Simulation summary

formula & system & theory & chlorine-silicon distance in the activated complex (bond being broken) [Å] & absolute value of the transition-state imaginary frequency, frozen slab [cm-1] & net adsorbate charge at the transition state from Bader analysis [e] & ΔE_ZPE‡ for the forward reaction [eV] \\
\hline
reaction SiCl₄* → SiCl₃* + Cl* on Si-terminated IrSi(011) (axes b < a < c) precovered with 19.1 Ir per nm² & A = 1.57 nm² & rev-vdW-DF2 & 2.15 & 89 & 0.02 & -0.02 \\